Crystal, Functional, Remark, Result
Cmcm Y3Ge4(001)/P-62m CaAgAs(10-10) interface, r2SCAN+rVV10 with HSE06 band edges, this method failed a lab check: a barrier's change between two metals on one substrate, Schottky barrier to the conduction band 0.06 eV; Schottky barrier to the valence band 0.00 eV
YPb2 deposited on Si(111), r2SCAN with HSE06 band edges, this method failed its lab check, Schottky barrier to the conduction band 0.47 eV; Schottky barrier to the valence band 0.65 eV
Nb deposited on InGaP2(001), r2SCAN with HSE06 band edges, this method failed a lab check: a barrier's change between two contacts on one III–V crystal; this method failed a lab check: a barrier's change between two nitrides or other such compounds on Si or Ge, Schottky barrier to the conduction band 0.85 eV; Schottky barrier to the valence band 0.88 eV
1L Bi2Se3 on a Cu(100) electrode, r2SCAN+rVV10 with HSE06 band edges, "the sheet didn't stay whole; this method failed a lab check: a barrier's change between two contacts, against spectra", Schottky barrier to the conduction band -0.793 eV
Pm-3m ScRh3(100)/Cm B4C(010) interface, r2SCAN+rVV10 with HSE06 band edges, this method failed a lab check: a barrier's change between two metals on one substrate, Schottky barrier to the conduction band 2.66 eV; Schottky barrier to the valence band 1.13 eV
ScAg on β-Ga2O3(001), r2SCAN with HSE06 band edges, this method failed its lab check, Schottky barrier to the conduction band -0.04 eV
Pm-3n W(110) on I-43d Bi4Ge3O12(110), r2SCAN+rVV10 with HSE06 band edges, this method failed a lab check: a barrier's change between two metals on one substrate, Schottky barrier to the conduction band 1.24 eV
P-3m1 PtTe2(0001)/Fm-3m PbS(100) interface, r2SCAN+rVV10 with HSE06 band edges, this method failed a lab check: a barrier's change between two metals on one substrate, Schottky barrier to the conduction band 0.19 eV; Schottky barrier to the valence band 0.11 eV